formula, case, functional, remark, result
amorphous B70H30 at 2.133 g/cm³, -, r2SCAN+rVV10, a learned potential made the glass; the glass is under strong stress; the alloy has partly unmixed; this method failed its lab check; its conductivities tend to be low, vibrational thermal conductivity at 100 K in the Allen–Feldman model 0.382 W/m·K; vibrational thermal conductivity at 150 K in the Allen–Feldman model 0.609 W/m·K; vibrational thermal conductivity at 200 K in the Allen–Feldman model 0.812 W/m·K; vibrational thermal conductivity at 250 K in the Allen–Feldman model 0.986 W/m·K; vibrational thermal conductivity at 400 K in the Allen–Feldman model 1.34 W/m·K; vibrational thermal conductivity at 500 K in the Allen–Feldman model 1.47 W/m·K
amorphous hafnium-oxygen (33.3 at.% Hf and 66.7 at.% O), "Sr replacing Hf, site average", r²SCAN, the same calculation in HSE06 failed its lab check; a learned potential made the glass, ε(0/-) − Ev 1.14 eV; ε(-/2-) − Ev 0.52 eV; ε(0/2-) − Ev 0.83 eV
"a-Ge–Te–S (8 at.% Ge, 60 at.% Te and 32 at.% S)", -, r2SCAN+rVV10, a learned potential made the glass, average Born effective charge of Ge 2.93 e; average Born effective charge of S -1.78 e; average Born effective charge of Te 0.54 e
"a-Si-Ta-Sc-O-N (cation ratio Si:Ta:Sc = 86:9:5, N/(N+O) = 0.2)", -, r²SCAN, a learned potential made the glass, energy of formation -2.509 eV atom⁻¹